Relaxed structures from a DFT study of Zn on Al's site near the interface of amorphous Al2O3 on amorphous InGa3Zn2O8

They can include metastable forms and reference structures, such as a clean host or a free molecule. Learned potentials proposed many of the starting structures, and made any amorphous part.

A periodic cell (Al51Ga30In10O158Zn21, net moment 1 μB), relaxed in r2SCAN:
270
Lattice="11 0 0 0 11 0 0 0 25.3497" pbc="T T T"
Ga 8.365 3.949 0.22
O 7.86 9.381 0.245
O 0.316 9.984 0.299
In 2.483 3.907 0.395
Zn 7.517 0.324 0.724
Zn 3.594 0.725 0.697
O 5.64 7.168 0.74
Ga 5.527 5.222 0.966
Ga 3.422 7.337 1.012
Ga 9.594 9.148 0.961
O 8.959 5.51 1.137
O 5.766 3.187 1.202
O 3.671 5.468 1.154
O 1.525 7.787 1.232
In 10.995 6.251 1.318
O 8.925 2.863 1.612
O 2.971 2.334 1.682
Zn 10.876 2.946 1.665
O 3.304 10.143 1.731
O 0.338 1.071 1.754
Zn 1.453 9.763 1.914
O 8.974 10.595 2.146
O 6.253 0.358 2.204
O 0.722 4.502 2.377
O 9.853 7.843 2.373
Ga 6.025 2.108 2.627
O 5.995 5.496 2.806
Zn 8.312 6.426 2.77
O 3.935 7.838 2.769
Ga 10.288 0.434 3.147
O 7.248 8.007 3.117
Zn 8.664 3.698 3.291
Ga 5.617 7.279 3.313
Ga 2.801 2.043 3.459
Ga 3.859 9.892 3.45
In 7.283 10.021 3.486
O 0.373 9.887 3.603
O 4.631 2.555 3.867
Zn 4.748 4.586 3.911
O 0.945 6.754 3.881
O 7.259 2.464 3.955
Ga 10.719 8.122 3.986
O 2.862 0.373 4.127
Ga 1.244 4.839 4.105
O 9.986 1.89 4.283
O 8.703 5.262 4.316
Zn 2.799 7.157 4.313
O 5.415 9.792 4.415
O 1.738 2.964 4.598
O 3.089 5.229 4.684
O 8.646 10.697 4.944
O 2.944 8.938 5.027
O 5.134 7.231 5.145
Zn 1.606 10.382 5.131
Ga 8.299 1.538 5.219
Ga 5.476 2.462 5.564
O 5.886 4.271 5.626
O 10.049 8.029 5.66
O 0.509 4.717 5.847
Zn 10.695 2.924 5.865
Ga 4.609 8.862 5.97
O 6.643 1.163 6.128
In 7.795 5.003 6.225
Zn 4.787 5.872 6.401
O 8.748 2.88 6.505
In 2.432 3.867 6.54
Zn 10.738 6.344 6.612
O 4.034 2.435 6.737
In 9.114 9.59 6.702
O 0.562 10.313 6.694
O 4.523 10.453 6.998
O 7.082 9.171 7.211
O 0.945 2.462 7.439
Ga 6.3 10.817 7.386
O 9.178 5.758 7.499
O 1.347 7.06 7.462
O 6.303 6.023 7.636
O 3.64 5.092 7.747
Zn 1.515 0.601 7.753
O 4.213 8.048 7.777
Ga 0.858 8.752 7.754
O 8.852 0.265 8.08
Ga 4.436 1.918 8.448
In 8.028 2.223 8.481
O 10.121 8.853 8.465
O 6.117 1.165 8.707
Zn 2.887 6.711 8.699
Ga 3.856 9.78 8.677
In 6.18 7.823 8.773
O 3.137 0.738 8.89
Ga 5.434 4.832 8.924
O 2.025 9.52 8.905
O 7.116 4.005 9.055
Ga 0.364 2.737 9.21
Zn 8.769 5.136 9.263
O 9.646 3.229 9.529
O 5.486 9.699 9.628
O 0.245 0.877 9.714
O 4.501 3.293 9.66
O 1.622 3.946 9.809
Ga 9.584 10.941 9.785
O 4.859 6.3 9.947
Ga 9.515 7.897 9.902
O 7.793 7.3 9.963
Zn 1.904 0.035 10.355
O 10.094 6.231 10.358
Zn 6.295 0.238 10.563
O 8.203 1.01 10.561
O 2.15 6.913 10.623
Ga 3.083 3.332 10.82
O 9.79 9.473 10.968
In 0.767 5.388 11.176
O 3.01 9.804 11.303
O 2.455 1.731 11.503
In 9.162 2.6 11.659
Zn 7.818 6.31 11.725
Ga 4.404 6.37 11.741
Ga 2.203 8.3 11.877
O 5.306 1.016 12.048
O 0.01 3.528 12.037
O 3.524 4.667 12.034
O 8.19 4.456 12.098
O 6.055 6.923 12.377
Zn 3.665 0.161 12.523
O 10.285 1.06 12.791
Ga 1.064 1.527 12.763
Ga 9.848 9.102 12.808
O 8.492 7.838 12.949
O 3.482 7.474 12.976
O 0.63 8.329 12.957
O 0.696 5.633 13.277
Ga 6.184 1.851 13.389
O 1.948 0.027 13.485
Ga 6.724 8.247 13.512
O 8.027 2.103 13.604
O 5.984 3.664 13.639
Al 0.167 4.049 13.808
Zn 4.106 4.123 13.757
Al 7.824 4.092 13.79
O 6.579 10.042 13.771
O 1.391 2.776 14.018
Al 0.738 7.063 14.236
O 9.716 10.034 14.387
O 9.542 4.008 14.54
Ga 9.449 0.958 14.557
O 7.486 5.634 14.706
Al 3.757 7.506 14.809
O 4.209 5.704 15.003
O 5.536 1.357 15.108
O 5.773 7.624 15.073
O 3.389 9.304 15.087
Al 2.015 10.461 15.131
O 2.103 6.826 15.272
O 10.346 7.294 15.251
Al 6.5 10.843 15.312
O 3.325 3.43 15.514
Al 5.893 5.791 15.59
Al 8.787 6.498 15.637
Al 1.525 2.502 15.796
O 0.851 4.292 15.843
Al 2.545 5.14 15.841
O 8.097 0.37 15.911
O 10.577 1.912 15.855
Al 9.967 8.995 15.85
O 2.338 0.937 16.028
O 8.304 8.222 16.066
O 0.675 9.658 16.05
Al 4.84 2.698 16.153
Al 9.88 3.597 16.349
O 5.892 4.118 16.434
O 5.775 9.803 16.518
Al 6.635 8.214 16.726
Al 4.105 9.357 16.729
O 9.014 5.189 16.808
O 8.199 2.87 16.992
O 4.1 7.643 17.003
O 6.719 6.385 17.145
Al 7.408 4.427 17.332
Al 8.069 1.205 17.483
O 4.417 1.931 17.646
O 2.627 5.31 17.596
O 2.942 10.178 17.644
O 1.677 2.557 17.753
Al 1.181 9.617 17.789
Al 2.783 1.012 17.901
Al 2.945 6.98 18.147
O 10.51 3.481 18.151
O 10.296 9.126 18.21
O 6.646 0.601 18.345
Al 1.278 4.312 18.33
O 1.478 7.947 18.257
O 9.47 0.835 18.502
Al 0.047 1.8 18.531
O 0.238 5.792 18.542
O 6.945 8.522 18.463
O 0.999 0.221 18.594
Al 7.287 6.792 18.916
Al 10.821 7.472 19.015
O 7.472 4.809 19.067
Zn 9.518 4.991 19.055
O 9.053 6.93 19.116
Al 5.231 1.539 19.201
Al 6.475 10.042 19.394
Al 9.553 10.278 19.389
O 4.814 9.341 19.641
O 3.496 0.923 19.653
O 3.553 6.804 19.771
O 6.041 2.885 20.147
O 1.958 4.273 20.057
O 6.029 6.452 20.12
O 0.579 1.925 20.255
O 8.054 10.078 20.251
Al 1.091 0.17 20.495
Al 6.181 4.694 20.522
O 5.781 0.43 20.626
O 2.192 9.747 20.604
O 0.268 7.469 20.729
Al 4.989 7.839 20.651
Al 3.883 10.466 20.684
Al 3.028 5.509 20.816
O 10.536 10.361 20.812
O 9.882 4.694 20.915
Al 1.428 3.048 21.259
O 4.448 4.599 21.376
Al 6.608 1.771 21.492
Al 1.823 8.163 21.567
O 6.34 8.581 21.619
Al 0.186 5.809 21.67
O 1.951 6.294 21.95
O 3.694 8.228 21.899
Al 7.708 9.542 21.912
O 8.303 2.248 21.966
O 7.241 4.845 22.032
Al 8.826 4.008 22.136
O 2.83 2.421 22.198
O 1.115 0.426 22.291
O 0.699 4.041 22.469
O 4.008 10.918 22.506
Al 10.732 10.201 22.622
Al 4.22 3.4 22.665
O 9.205 9.056 22.743
O 7.173 0.061 22.874
O 5.709 2.458 22.856
Al 2.591 0.846 23.051
O 10.173 6.09 23.069
O 0.921 8.86 23.072
Al 6.665 5.769 23.448
O 5.088 6.38 23.43
Al 8.493 1.288 23.486
Al 4.29 7.897 23.499
Al 9.383 7.502 23.631
Al 5.451 10.772 23.561
O 10.031 0.49 23.884
O 9.285 3.79 23.898
O 7.687 7.108 24.034
Al 0.038 4.198 24.057
O 5.465 9.117 24.172
O 4.097 3.491 24.422
O 2.156 0.682 24.712
O 2.963 8.024 24.655
Al 5.756 2.595 24.775
O 6.692 4.58 24.83
Al 1.139 8.442 24.824
O 5.172 0.86 24.917
O 7.574 1.902 24.869
O 0.495 2.729 25.073
O 0.994 5.269 25.078
O 10.341 7.808 25.088
Al 6.675 8.181 25.085
Al 0.441 0.855 25.233

A periodic cell (Al51Ga30In10O158Zn21, charge +1), relaxed in r2SCAN:
270
Lattice="11 0 0 0 11 0 0 0 25.3497" pbc="T T T"
Ga 8.37 3.935 0.213
O 7.87 9.376 0.249
O 0.327 9.98 0.298
In 2.484 3.9 0.39
Zn 7.536 0.327 0.731
Zn 3.596 0.728 0.708
O 5.633 7.147 0.714
Ga 5.527 5.206 0.97
Ga 3.42 7.32 1.027
Ga 9.603 9.147 0.967
O 8.964 5.5 1.127
O 5.763 3.183 1.203
O 3.67 5.453 1.172
O 1.53 7.782 1.248
In -0.001 6.244 1.322
O 8.934 2.851 1.603
O 0.346 1.074 1.75
O 2.969 2.336 1.688
Zn 10.886 2.95 1.658
O 3.313 10.143 1.74
Zn 1.461 9.765 1.917
O 8.984 10.595 2.145
O 6.258 0.354 2.201
O 0.719 4.505 2.39
O 9.858 7.838 2.378
Ga 6.027 2.103 2.626
O 5.998 5.494 2.807
Zn 8.316 6.426 2.755
O 3.948 7.834 2.775
Ga 10.298 0.436 3.143
O 7.247 8.008 3.086
Zn 8.673 3.693 3.277
Ga 5.625 7.273 3.324
Ga 2.798 2.045 3.463
Ga 3.869 9.901 3.459
In 7.289 10.018 3.479
O 0.379 9.888 3.606
O 4.632 2.549 3.867
O 7.264 2.466 3.948
Zn 4.74 4.574 3.892
O 0.951 6.756 3.898
Ga 10.723 8.124 3.988
O 2.863 0.376 4.135
Ga 1.249 4.846 4.116
O 9.995 1.888 4.281
O 8.714 5.262 4.297
Zn 2.8 7.167 4.309
O 5.425 9.8 4.422
O 1.746 2.978 4.606
O 3.106 5.244 4.708
O 8.644 10.697 4.939
O 2.96 8.94 5.031
Zn 1.611 10.377 5.136
Ga 8.303 1.539 5.21
O 5.169 7.241 5.16
Ga 5.471 2.46 5.565
O 5.881 4.27 5.614
O 10.06 8.032 5.667
Zn 10.703 2.919 5.86
O 0.513 4.722 5.862
Ga 4.624 8.873 5.978
O 6.651 1.177 6.137
In 7.795 4.989 6.189
Zn 4.779 5.866 6.373
O 8.751 2.895 6.486
In 2.43 3.862 6.557
Zn 10.741 6.349 6.615
O 4.035 2.438 6.745
In 9.112 9.591 6.693
O 0.576 10.317 6.702
O 4.532 10.463 7.01
O 7.083 9.17 7.218
O 0.942 2.466 7.441
Ga 6.313 10.822 7.388
O 9.155 5.78 7.474
O 1.334 7.064 7.494
O 6.298 6.026 7.606
O 3.659 5.101 7.741
Zn 1.518 0.611 7.761
O 4.221 8.056 7.775
Ga 0.858 8.766 7.772
O 8.845 0.276 8.054
Ga 4.442 1.911 8.453
In 8.022 2.229 8.451
O 10.115 8.892 8.477
O 6.121 1.164 8.714
Zn 2.911 6.737 8.684
Ga 3.861 9.787 8.687
In 6.187 7.822 8.777
O 3.137 0.741 8.905
Ga 5.424 4.83 8.91
O 2.033 9.512 8.929
O 7.115 4.023 9.02
Ga 0.356 2.747 9.216
Zn 8.778 5.152 9.252
O 9.63 3.235 9.498
O 5.489 9.688 9.642
O 0.242 0.881 9.707
O 4.509 3.292 9.659
O 1.644 3.95 9.776
Ga 9.588 10.926 9.75
O 4.878 6.302 9.929
O 7.814 7.244 9.94
Ga 9.521 7.897 9.901
O 10.163 6.242 10.287
Zn 1.898 0.052 10.368
O 8.207 0.992 10.545
Zn 6.297 0.232 10.568
O 2.246 6.928 10.648
Ga 3.088 3.332 10.814
O 9.777 9.472 10.965
In 0.823 5.419 11.128
O 3.009 9.834 11.324
O 2.448 1.755 11.532
In 9.132 2.586 11.623
Zn 7.763 6.305 11.725
Ga 4.347 6.399 11.708
O 10.996 3.533 11.925
Ga 2.209 8.334 11.903
O 5.304 1.032 12.039
O 3.496 4.681 12.023
O 8.211 4.465 12.097
O 6.013 6.946 12.351
Zn 3.669 0.183 12.54
O 10.287 1.115 12.81
Ga 1.073 1.553 12.803
Ga 9.829 9.087 12.797
O 8.464 7.836 12.933
O 3.465 7.484 12.999
O 0.623 8.325 12.952
O 0.668 5.629 13.244
Ga 6.175 1.868 13.383
O 1.945 0.057 13.506
Ga 6.696 8.257 13.494
O 8.019 2.124 13.599
O 5.979 3.683 13.618
Al 0.067 4.046 13.638
Zn 4.106 4.155 13.745
Al 7.818 4.094 13.785
O 6.566 10.052 13.761
O 1.299 2.857 14.053
Al 0.736 7.047 14.222
O 9.714 10.042 14.361
O 9.556 4.028 14.541
Ga 9.442 0.971 14.558
O 7.486 5.633 14.701
Al 3.745 7.505 14.826
O 4.211 5.709 15.012
O 5.53 1.366 15.098
O 5.775 7.629 15.066
O 3.365 9.309 15.085
Al 1.996 10.469 15.146
O 10.338 7.293 15.226
O 2.088 6.796 15.271
Al 6.496 10.853 15.301
O 3.314 3.429 15.493
Al 5.895 5.794 15.585
Al 8.785 6.496 15.632
Al 1.485 2.508 15.826
Al 9.959 8.996 15.812
O 8.097 0.371 15.902
O 10.564 1.913 15.868
Al 2.568 5.131 15.871
O 2.319 0.948 16.031
Al 4.829 2.702 16.145
O 0.883 4.277 16.111
O 8.308 8.224 16.064
O 0.654 9.661 16.062
Al 9.894 3.603 16.363
O 5.891 4.118 16.424
O 5.771 9.814 16.51
Al 6.631 8.22 16.71
Al 4.098 9.376 16.714
O 9.014 5.192 16.811
O 8.198 2.867 16.983
O 4.1 7.662 16.987
O 6.718 6.391 17.139
Al 7.406 4.419 17.325
Al 8.079 1.203 17.479
O 4.41 1.932 17.638
O 2.701 5.318 17.62
O 2.933 10.181 17.645
O 1.657 2.514 17.799
Al 1.167 9.612 17.802
Al 2.775 1.012 17.91
Al 2.965 6.991 18.146
O 10.473 3.46 18.188
Al 1.259 4.32 18.212
O 10.298 9.103 18.246
O 6.648 0.604 18.34
O 1.49 7.945 18.274
O 9.46 0.815 18.52
O 6.945 8.526 18.451
O 0.984 0.197 18.63
Al 0.04 1.789 18.575
O 0.24 5.781 18.568
Al 7.285 6.793 18.904
Al 10.824 7.458 19.005
O 7.459 4.812 19.058
Zn 9.527 4.993 19.055
Al 5.231 1.545 19.19
O 9.049 6.905 19.157
Al 6.48 10.053 19.374
Al 9.549 10.259 19.409
O 3.506 0.924 19.652
O 4.835 9.335 19.674
O 3.578 6.816 19.771
O 1.948 4.261 20.013
O 6.042 2.886 20.141
O 6.044 6.463 20.132
O 0.559 1.9 20.297
O 8.04 10.039 20.265
Al 1.081 0.149 20.52
Al 6.182 4.693 20.518
O 5.784 0.43 20.621
O 2.209 9.741 20.618
O 0.262 7.463 20.736
Al 4.98 7.826 20.669
Al 3.898 10.484 20.688
Al 3.025 5.483 20.753
O 10.528 10.335 20.838
O 9.86 4.685 20.929
Al 1.436 3.054 21.233
O 4.441 4.596 21.36
Al 6.599 1.771 21.487
Al 1.838 8.176 21.584
Al 0.173 5.787 21.666
O 6.34 8.533 21.675
O 1.943 6.294 21.882
O 3.695 8.206 21.926
Al 7.708 9.524 21.934
O 8.296 2.225 21.966
O 7.234 4.832 22.03
Al 8.805 3.976 22.138
O 2.823 2.42 22.194
O 1.119 0.392 22.315
O 0.708 4.057 22.45
O 4.014 10.916 22.511
Al 10.73 10.185 22.647
Al 4.215 3.401 22.659
O 9.206 9.037 22.76
O 7.169 0.039 22.885
O 5.703 2.455 22.851
Al 2.593 0.847 23.057
O 10.206 6.087 23.089
O 0.923 8.836 23.081
O 5.088 6.361 23.423
Al 8.486 1.265 23.488
Al 6.672 5.756 23.453
Al 4.299 7.885 23.524
Al 9.392 7.488 23.649
Al 5.45 10.771 23.576
O 10.027 0.48 23.894
O 9.287 3.791 23.888
Al 0.037 4.22 24.046
O 7.694 7.092 24.043
O 5.474 9.108 24.177
O 4.097 3.496 24.416
O 2.164 0.693 24.721
O 2.967 8.007 24.668
Al 5.755 2.596 24.772
O 6.693 4.564 24.827
Al 1.145 8.432 24.838
O 5.169 0.864 24.922
O 7.574 1.899 24.865
O 0.496 2.738 25.061
O 1.006 5.273 25.077
O 10.347 7.801 25.102
Al 6.689 8.174 25.094
Al 0.446 0.858 25.232

A periodic cell (Al51Ga30In10O158Zn21, net moment 1 μB), relaxed in HSE06:
270
Lattice="11 0 0 0 11 0 0 0 25.3497" pbc="T T T"
Ga 8.371 3.998 0.203
O 7.86 9.359 0.234
In 2.5 3.891 0.326
O 0.328 9.989 0.281
Zn 7.459 0.286 0.689
Zn 3.587 0.745 0.689
O 5.65 7.149 0.685
Ga 5.527 5.219 0.94
Ga 3.428 7.317 0.981
Ga 9.596 9.155 0.951
O 3.673 5.454 1.1
O 8.952 5.558 1.107
O 5.763 3.181 1.178
O 1.533 7.783 1.213
In 10.991 6.263 1.316
O 8.925 2.918 1.586
Zn 10.883 2.98 1.608
O 0.317 1.097 1.71
O 2.95 2.365 1.676
O 3.299 10.185 1.757
Zn 1.459 9.754 1.891
O 8.973 10.588 2.141
O 6.26 0.37 2.215
O 0.617 4.541 2.431
O 9.867 7.859 2.373
Ga 6.043 2.124 2.613
O 3.949 7.84 2.72
O 5.976 5.508 2.777
Zn 8.317 6.454 2.757
Ga 10.292 0.456 3.1
O 7.235 8.025 3.093
Zn 8.666 3.716 3.278
Ga 5.613 7.288 3.29
Ga 2.808 2.076 3.455
Ga 3.869 9.948 3.461
In 7.287 10.026 3.474
O 0.375 9.915 3.585
O 7.27 2.475 3.94
O 4.645 2.573 3.852
Zn 4.746 4.601 3.9
O 0.953 6.793 3.908
Ga 10.725 8.153 3.983
O 2.874 0.418 4.144
Ga 1.237 4.874 4.114
O 9.99 1.869 4.281
O 8.674 5.283 4.303
Zn 2.818 7.179 4.26
O 5.424 9.803 4.409
O 1.75 2.998 4.596
O 3.088 5.251 4.669
O 2.958 8.963 4.985
O 8.596 10.7 4.961
O 5.122 7.241 5.119
Zn 1.606 10.39 5.109
Ga 8.297 1.546 5.204
Ga 5.465 2.485 5.557
O 5.887 4.287 5.615
O 10.05 8.072 5.655
Zn 10.695 2.939 5.859
O 0.515 4.735 5.852
Ga 4.604 8.868 5.949
O 6.636 1.201 6.13
In 7.789 5.01 6.2
Zn 4.79 5.89 6.394
O 8.745 2.89 6.485
In 2.43 3.881 6.529
Zn 10.736 6.372 6.605
O 4.038 2.459 6.741
In 9.096 9.601 6.701
O 0.613 10.331 6.706
O 4.523 10.455 6.986
O 7.084 9.196 7.238
O 0.947 2.498 7.448
Ga 6.292 10.836 7.357
O 9.161 5.77 7.463
O 1.313 7.093 7.504
O 6.296 6.033 7.634
O 3.629 5.104 7.73
Zn 1.516 0.644 7.76
O 4.218 8.057 7.751
Ga 0.859 8.793 7.783
O 8.866 0.29 8.063
Ga 4.441 1.927 8.446
In 8.024 2.227 8.452
O 10.109 8.898 8.47
O 6.116 1.159 8.702
Zn 2.884 6.726 8.683
Ga 3.86 9.784 8.657
In 6.17 7.829 8.771
O 3.145 0.745 8.888
Ga 5.428 4.841 8.916
O 2.048 9.511 8.942
O 7.105 3.999 9.027
Ga 0.358 2.752 9.222
Zn 8.768 5.136 9.223
O 9.63 3.222 9.503
O 5.461 9.686 9.637
O 0.258 0.886 9.703
O 4.487 3.302 9.651
O 1.624 3.95 9.823
Ga 9.6 10.945 9.76
O 4.86 6.304 9.944
Ga 9.496 7.909 9.886
O 7.785 7.294 9.951
O 10.1 6.25 10.315
Zn 1.93 0.057 10.365
Zn 6.287 0.234 10.559
O 8.216 0.996 10.554
O 2.174 6.912 10.647
Ga 3.084 3.339 10.83
O 9.786 9.476 10.958
In 0.761 5.421 11.135
O 2.976 9.818 11.364
O 2.453 1.751 11.548
In 9.135 2.586 11.637
Zn 7.795 6.31 11.73
Ga 4.392 6.373 11.737
O 10.974 3.545 11.938
Ga 2.207 8.294 11.908
O 3.551 4.662 12.039
O 5.322 1.002 12.071
O 8.206 4.452 12.114
O 6.039 6.93 12.378
Zn 3.684 0.141 12.569
O 10.311 1.129 12.828
Ga 1.101 1.527 12.837
Ga 9.842 9.078 12.786
O 8.471 7.847 12.931
O 3.48 7.46 12.997
O 0.622 8.303 12.963
O 0.657 5.614 13.25
Ga 6.197 1.84 13.41
Ga 6.713 8.243 13.522
O 1.967 0.05 13.555
O 8.037 2.101 13.606
O 6.005 3.652 13.644
Al 0.069 4.029 13.652
Zn 4.141 4.137 13.766
Al 7.83 4.085 13.801
O 6.568 10.034 13.795
O 1.314 2.854 14.059
Al 0.728 7.023 14.232
O 9.718 10.045 14.342
Ga 9.452 0.977 14.568
O 9.562 4.004 14.555
O 7.498 5.626 14.713
Al 3.748 7.485 14.837
O 4.226 5.696 15.025
O 5.548 1.35 15.122
O 5.785 7.615 15.085
O 3.37 9.282 15.102
O 10.323 7.278 15.221
Al 2.006 10.447 15.193
O 2.093 6.766 15.26
Al 6.505 10.834 15.334
O 3.336 3.414 15.503
Al 5.91 5.787 15.603
Al 8.772 6.49 15.679
Al 1.493 2.5 15.834
Al 9.956 8.986 15.769
O 8.109 0.363 15.916
O 10.576 1.913 15.88
Al 2.586 5.113 15.877
O 2.318 0.942 16.049
O 0.91 4.262 16.109
O 8.316 8.232 16.073
O 0.635 9.643 16.076
Al 4.84 2.685 16.171
Al 9.902 3.596 16.383
O 5.899 4.106 16.434
O 5.767 9.792 16.525
Al 6.642 8.212 16.739
Al 4.099 9.342 16.739
O 9.019 5.169 16.817
O 8.215 2.856 17.002
O 4.091 7.629 16.99
O 6.755 6.383 17.136
Al 7.413 4.406 17.335
Al 8.08 1.193 17.496
O 2.709 5.303 17.625
O 2.897 10.148 17.618
O 4.414 1.901 17.652
O 1.679 2.507 17.807
Al 1.137 9.585 17.828
Al 2.77 0.982 17.921
O 10.513 3.497 18.206
Al 1.28 4.296 18.201
Al 2.959 6.976 18.159
O 1.466 7.9 18.269
O 10.318 9.123 18.303
O 6.657 0.58 18.35
O 0.281 5.856 18.381
O 9.48 0.845 18.52
O 6.942 8.506 18.47
O 0.99 0.202 18.625
Al 0.061 1.806 18.572
Al 7.314 6.784 18.93
O 7.412 4.765 19.06
Zn 9.454 4.909 19.148
O 9.06 6.862 19.141
Al 10.751 7.473 19.052
Al 5.231 1.495 19.203
Al 6.479 10.012 19.417
Al 9.567 10.3 19.417
O 4.802 9.325 19.616
O 3.504 0.872 19.652
O 3.567 6.812 19.779
O 1.898 4.317 20.023
O 6.039 6.44 20.124
O 6.025 2.846 20.153
O 0.582 1.91 20.292
O 8.066 10.08 20.253
Al 1.091 0.156 20.517
Al 6.167 4.67 20.494
O 5.789 0.395 20.628
Al 5 7.827 20.635
O 2.171 9.718 20.598
O 0.279 7.404 20.735
Al 3.87 10.414 20.691
Al 3.024 5.5 20.789
O 10.529 10.369 20.847
O 9.9 4.666 20.977
Al 1.435 3.074 21.234
O 4.436 4.572 21.34
Al 6.609 1.742 21.48
Al 1.831 8.142 21.564
O 6.351 8.599 21.569
Al 0.234 5.78 21.692
O 3.709 8.265 21.882
Al 7.725 9.531 21.905
O 8.3 2.221 21.964
O 7.229 4.814 22.014
O 1.998 6.299 21.958
Al 8.801 3.969 22.141
O 2.832 2.41 22.159
O 1.129 0.389 22.31
O 0.765 4.062 22.481
O 4.008 10.917 22.501
Al 4.23 3.37 22.626
Al 10.74 10.186 22.637
O 9.214 9.033 22.741
O 5.71 2.423 22.845
O 7.183 0.039 22.87
Al 2.599 0.853 23.039
O 10.261 6.073 23.126
O 0.917 8.831 23.067
Al 6.662 5.759 23.417
O 5.098 6.393 23.376
Al 8.488 1.262 23.481
Al 4.296 7.903 23.478
Al 5.456 10.769 23.539
Al 9.414 7.483 23.626
O 10.032 0.483 23.878
O 9.282 3.805 23.887
Al 0.029 4.266 24.034
O 7.706 7.088 23.989
O 5.483 9.11 24.14
O 4.106 3.468 24.382
O 2.975 8.031 24.643
O 2.163 0.718 24.701
Al 5.768 2.575 24.755
O 6.691 4.581 24.809
Al 1.143 8.439 24.816
O 5.183 0.84 24.914
O 7.572 1.878 24.854
O 0.496 2.755 25.036
Al 6.689 8.16 25.042
O 1.003 5.262 25.114
O 10.343 7.819 25.091
Al 0.442 0.875 25.202
